Simulation summary

Q: What does ωB97X-D3(BJ) give for gaseous Fe(dmbd)(CO)3 (name: tricarbonyl(2,3-dimethylbutadiene)iron)?
A: The zero-point energy is 4.688 eV.

Q: What does ωB97X-D3(BJ) give for gaseous GaCl2(hmds)⁻ (doublet, anion of: (bis(trimethylsilyl)amido)dichlorogallium)?
A: The zero-point energy is 6.322 eV.

Task: estimate the ωB97X-D3(BJ) result for gaseous Cr(C6H6)(CO)2⁺ (quartet, cation of: (benzene)dicarbonylchromium).
Answer: zero-point energy 3.291 eV

Task: estimate the ωB97X-D3(BJ) result for gaseous Hf(GeH3)(NMe2)3 (name: tris(dimethylamido)(germyl)hafnium).
Answer: zero-point energy 7.315 eV

Task: estimate the ωB97X-D3(BJ) result for gaseous Zr(OMe)4(SMe2) (name: (dimethyl sulfide)tetramethoxozirconium).
Answer: zero-point energy 6.650 eV

Task: estimate the ωB97X-D3(BJ) result for gaseous BMe3(SMe2)⁻ (doublet, in loosely held pieces, anion of: (dimethyl sulfide)trimethylboron) (remark: the ion is at best metastable).
Answer: zero-point energy 5.026 eV

Task: estimate the ωB97X-D3(BJ) result for gaseous Ni(vtms)(CO)3⁺ (doublet, cation of: tricarbonyl(vinyltrimethylsilane)nickel).
Answer: zero-point energy 4.892 eV

Task: estimate the ωB97X-D3(BJ) result for gaseous LaCl2(NEt2)⁺ (doublet, cation of: dichloro(diethylamido)lanthanum).
Answer: zero-point energy 3.781 eV

Q: What does ωB97X-D3(BJ) give for gaseous SbH2(NEt2) (name: (diethylamido)dihydridoantimony)?
A: The zero-point energy is 4.188 eV.

Task: estimate the ωB97X-D3(BJ) result for gaseous ScCl3(thf)⁻ (doublet, anion of: trichloro(tetrahydrofuran)scandium).
Answer: zero-point energy 3.335 eV

Task: estimate the ωB97X-D3(BJ) result for gaseous SnH3(hmds)⁺ (doublet, cation of: (bis(trimethylsilyl)amido)trihydridotin).
Answer: zero-point energy 6.843 eV

Q: What does ωB97X-D3(BJ) give for gaseous La(allyl)3 (name: tris(allyl)lanthanum)?
A: The zero-point energy is 5.635 eV.

Task: estimate the ωB97X-D3(BJ) result for gaseous MnCp(CO)2(PH3)⁻ (doublet, in loosely held pieces, anion of: dicarbonyl(cyclopentadienyl)(phosphine)manganese).
Answer: zero-point energy 3.411 eV

Task: estimate the ωB97X-D3(BJ) result for gaseous SeH(NEt2) (name: (diethylamido)hydridoselenium).
Answer: zero-point energy 4.025 eV

Q: What does ωB97X-D3(BJ) give for gaseous PMe2(SiMe3) (name: dimethyl(trimethylsilyl)phosphine)?
A: The zero-point energy is 5.132 eV.

Task: estimate the ωB97X-D3(BJ) result for gaseous B(iPr)3 (name: triisopropylborane).
Answer: zero-point energy 7.822 eV

Task: estimate the ωB97X-D3(BJ) result for gaseous NbF5(NMe3)⁻ (doublet, anion of: pentafluoro(trimethylamine)niobium).
Answer: zero-point energy 3.643 eV

Task: estimate the ωB97X-D3(BJ) result for gaseous AlMe2(NC4H8)⁺ (doublet, cation of: dimethyl(pyrrolidino)aluminium).
Answer: zero-point energy 5.184 eV

Q: What does ωB97X-D3(BJ) give for gaseous Co(CO)2(NO)(SMe2)⁺ (doublet, cation of: dicarbonyl(dimethyl sulfide)(nitrosyl)cobalt)?
A: The zero-point energy is 2.739 eV.

Q: What does ωB97X-D3(BJ) give for gaseous Pt(CO)2(py) (name: dicarbonyl(pyridine)platinum)?
A: The zero-point energy is 2.911 eV.

Task: estimate the ωB97X-D3(BJ) result for gaseous MoCl5(NiPr2) (name: pentachloro(diisopropylamido)molybdenum).
Answer: zero-point energy 5.567 eV

Task: estimate the ωB97X-D3(BJ) result for gaseous Mg(EtCp)(OH)⁺ (doublet, cation of: (ethylcyclopentadienyl)(hydroxo)magnesium).
Answer: zero-point energy 4.133 eV

Task: estimate the ωB97X-D3(BJ) result for gaseous V(NHMe)4 (name: tetrakis(methylamido)vanadium).
Answer: zero-point energy 5.895 eV

Q: What does ωB97X-D3(BJ) give for gaseous Ru(CO)4(py)⁻ (doublet, in loosely held pieces, anion of: tetracarbonyl(pyridine)ruthenium)?
A: The zero-point energy is 3.315 eV.